Simulation summary

PBEsol predicts that trigonal Sn5Pb4Si3 in P3m1 has a density of states within about 0.4 eV of the Fermi level of 0.240 states/eV per atom.
MS-PBEl predicts that Y4Sb3Bi in Cmmm has a density of states within about 0.2 eV of the Fermi level of 0.129 states/eV per atom.
rev-vdW-DF2 gives ZrS3 in Cmcm (at 3 GPa) (remark: doubtful) a mean electron mass of 0.75 m_e.
PBEsol predicts that orthorhombic Al4B3As7 in Imm2 (remark: doubtful) has a mean electron mass of 0.29 m_e.
r2SCAN gives trigonal SrBa2As2 in P-3m1 an energy of formation of -1.29 eV/atom.
vdW-DF-cx predicts that monoclinic TiVPtTe6 in Cm has a net moment of 0.20 μB/atom.
LDA predicts that Ca4HgTe4S in Immm has a hole mass (harmonic mean over directions) of 0.349 m_e.
r2SCAN50 predicts that rhombohedral K2MnGeF6 in R-3 (uud state) (remark: doubtful: the k-mesh, or the interpolation on it, may be too coarse) has an energy relative to the parallel start of -1.226 meV per Mn atom.
PBEsol gives orthorhombic InAl5SbAs5 in Pmm2 (remark: doubtful) a static permittivity of 13.2.
evGW0@r2SCAN predicts that monoclinic Cu6Si2O7 in P2/c has a theoretical smallest direct gap of 1.569 eV.
PBEsol predicts that marcasite-type FeSe2 in Pnnm (remark: without LO-TO splitting) has a top optical phonon of 328 cm-1.
MACE-MPA-0 (machine-learned potential) gives Zr4ZnCdN in P-1 (remark: without LO-TO splitting) a top optical phonon of 475 cm-1.